transition-state theory with Eckart tunneling on PBE0-D3(BJ)//ωB97X-D3(BJ) gives the formation of MoO(OH)(SH)Cl2 from MoO2Cl2 and H2S via gas-phase addition (remark: not checked against measurements; may be far slower at low pressure) a log₁₀ of the second-order rate constant (cm³ molecule⁻¹ s⁻¹) in the infinite-pressure limit at 100 °C of -23.4, a log₁₀ of the second-order rate constant (cm³ molecule⁻¹ s⁻¹) in the infinite-pressure limit at 200 °C of -21.5, a log₁₀ of the second-order rate constant (cm³ molecule⁻¹ s⁻¹) in the infinite-pressure limit at 300 °C of -20.1 and a log₁₀ of the second-order rate constant (cm³ molecule⁻¹ s⁻¹) in the infinite-pressure limit at 400 °C of -19.1.
PBEsol gives Os/Pd(111) (single adatom) (remark: functionals disagree on its spin) a closest Pd separation at the diffusion saddle point (lowest-barrier hop) of 2.37 angstrom, an elevation above the unadsorbed surface's outermost atom at the activated state of the easiest hop of 1.66 angstrom, a Bader charge at the transition state for the most favourable hop of 0.24 e and a magnitude of the adatom's Hirshfeld magnetic moment (spin only) at the easiest hop's transition state of 2.53 μ_B.
harmonic transition-state theory on RPBE//rev-vdW-DF2 gives the reaction Rh(EtCp)(chd)* → Rh(cyclo[C(CHCH3)CHCHCHCH])(chd)* + H* on Rh(211) precovered with 7.9 O per nm² (1.78 nm² cell, chd: 1,3-cyclohexadiene) (remark: the layer rearranges into a higher form than its reference, and a lower one may exist; an adsorbate's ring lies on the surface, and has nearly left its metal; may be too fast, as any rise to the separated fragments isn't counted; the reactant is unbound in this method, so this means little) a log10 of the rate constant of the forward reaction in s⁻¹ at 200 °C of 3.9, a log10 of the rate constant of the forward reaction in s⁻¹ at 300 °C of 5.5 and a log10 of the rate constant of the forward reaction in s⁻¹ at 400 °C of 6.6.
r2SCAN on r2SCAN+rVV10 geometries gives a surface N atom (bonded to H and 2 Hf, and to Mo of the adsorbate; 0.1 Å above the adsorbate-free surface's top heavy atom) beside the adsorbed product of the step N-H* + MoO2Cl2 → N-MoO2Cl* + HCl on aminated monoclinic HfO2(001), with 3.8 bridging NH2 and 3.8 bridging OH per nm² (coverage 0.95 per nm²) (remark: the surface is metastable, as it has a lower form; the product may have lower forms) a Bader charge on N in the ground state of -1.40 e and a Q_Bader of N (final state, incl. core-hole charge) of -1.29 e.
r2SCAN+rVV10 gives a surface Ti atom (bonded to 8 Si, and to O and C of the adsorbate; level with the adsorbate-free surface's top heavy atom) beside intact adsorbed Mo(CO)6 on bare TiSi2 (001) substrate (C54 phase) (adsorbed at a surface density of 0.64 × 10¹⁴ per cm²) (remark: the thin slab distorts; the surface is metastable, as it has a lower form; at best metastable, as a reacted form is lower) a d_min(Ti–Si) of 2.61 angstrom, a largest bond length d(Ti–Si) of 2.92 angstrom, a length of the Ti-O bond to the adsorbed species of 2.18 angstrom and a length of the Ti-C bond to the adsorbed species of 2.38 angstrom.
r2SCAN predicts that a Zn atom (bonded to 4 O; 3.87 Å from the defect) at an O vacancy with two H 4.3 Å away (charge 0; as two H on metals; the missing O was bonded to 4 In; the metals nearest to the vacant site are In at 2.2 Å, In at 2.7 Å, In at 2.7 Å, In at 2.9 Å and Zn at 3.0 Å) in a-In-Zn-O (cation ratio In:Zn = 1:2) (remark: not checked against measurements; a learned potential made the glass; includes a lasting rearrangement of the glass; with the core hole its sign may differ) has an initial-state contribution to the Zn 1s binding energy shift from the average over Zn atoms in the defect-free film of -0.23 eV and an initial-state ΔBE(Zn 1s) vs. the same atom without the defect of -0.42 eV.
rev-vdW-DF2 with HSE06 band edges gives a substitutional Hf impurity at the Ge site (Hf_Ge) in Ge4S3Se (P-1) (chemically ordered alloy, 2i position bonded to 3 sulfur atoms at 2.44 Å on average, referenced to the pure elemental phases) (remark: not checked against measurements) an E_form (E_F at midgap) of -0.98 eV and an energetically most favorable charge state, Fermi level halfway between VBM and CBM of 2 e.
LAK on r2SCAN geometries predicts that an H atom (neighbours Zn at 1.69 Å (which has 3 O), Zn at 1.77 Å (3 O); nearest O at 2.63 and 2.79 Å) at an O vacancy holding one H (charge 0; as H on metal; the missing O was bonded to 1 Ga and 3 Zn; nearest metals Zn at 1.7 Å, Zn at 1.9 Å, Ga at 2.1 Å, Zn at 2.2 Å and In at 3.4 Å) in InGaZnO4 in the amorphous state (remark: a learned potential made the glass; it may ionize in a larger cell; this form is never the stable one in HSE06) has a s-orbital spin population in the atom's PAW sphere of 0.059 electrons.
r2SCAN+rVV10 gives the reaction O-Sn(NMe2)2(OH)* + H2O → O-Sn(NMe2)(OH)2* + HNMe2 (co-reactant's ligand exchange; following O-H* + Sn(NMe2)4 → O-Sn(NMe2)3* + HNMe2 and then O-Sn(NMe2)3* + H2O → O-Sn(NMe2)2(OH)* + HNMe2; the grafted Sn is bonded to one O of the surface) on α-cristobalite SiO2(101) with a single-silanol surface concentration of 4.9 × 10¹⁴ cm⁻² (1.63 nm² supercell) a ZPE contribution to E_a (from the adsorbed state) of -0.07 eV, a vibrational zero-point contribution to the saddle-point energy relative to the reactants at infinite separation of 0.07 eV, a ΔE_ZPE for reactant adsorption before reaction of 0.14 eV and a ΔE_ZPE of reaction, separated products minus separated reactants of 0.09 eV.
r2SCAN+rVV10//rev-vdW-DF2 predicts that adsorbed CHCN → adsorbed CHC + adsorbed N on θ-CuAl2(101) with Al/Cu termination (remark: the same calculation in rev-vdW-DF2 missed its lab check; the surface itself rearranges) has an E_TS − E_IS, with the adsorbed reactant as initial state of 1.30 eV.
RPBE//rev-vdW-DF2 gives SiF3I/ZrSi2(021) (c < a < b setting, Si-terminated) (remark: the same calculation in rev-vdW-DF2 missed its lab check) an adsorption energy ΔE_ads (exothermic negative) of 0.21 eV and an energy of formation from HF(g), SiH4(g), HI(g) and H2(g) of -3.77 eV.
r2SCAN ΔSCF gives an O atom (neighbours Ga at 1.84 Å (which has 4 O), In at 2.10 Å (5 O), In at 2.18 Å (6 O)) in amorphous oxide with a metal composition of In:Ga:Zn = 2:3:1 (sample 8, generated by quenching, no defect introduced) (remark: not checked against measurements; a learned potential made the glass) an O 1s XPS binding energy shift vs. the mean over O atoms in the defect-free film of -0.48 eV.